First-principles data

When CrMoO6 (P21/m) is calculated with rev-vdW-DF2, the enthalpy of formation is -1.9 eV per atom.
When B_Ge (site 2 of 2) in R8 Ge (1 in 32) is calculated with GFN1-xTB (tight binding), the density of states N(E) averaged over approximately EF ± 0.4 eV is 0.174 states/eV per atom.
We ran MACE-MPA-0 (machine-learned potential) on HfZrSiGeO8 (Pm) and found that its cell volume per atom is 11 Å³/atom.
We ran HSE06@PBE on a (11-20)-oriented Li2NbBiO6 surface (R-3) (10.4 Å film) and found that its ionization energy is 8.4 eV.
When Si3GeO8 (P3) is calculated with AM05, the harmonic mean of the directional hole effective masses is 1.935 m_0.
We ran DFT (PBE) on theta-Al2Cu and found that its density of states N(E) averaged over approximately EF ± 0.4 eV is 0.342 states/eV per atom.
When Pb_In in wurtzite InN (1 in 18) is calculated with r2SCAN meta-GGA, the a is 3.563 angstrom, the cell parameter along the c axis is 5.760 angstrom, the average bond length at the dopant site (4 nearest neighbors) is 2.230 angstrom and the relative change in volume per atom is 1.236 %.
When Li_i^× in Ge3Si (P3m1) (36-atom cell) is calculated with r2SCAN meta-GGA, the largest displacement magnitude among host-lattice atoms is 0.062 angstrom.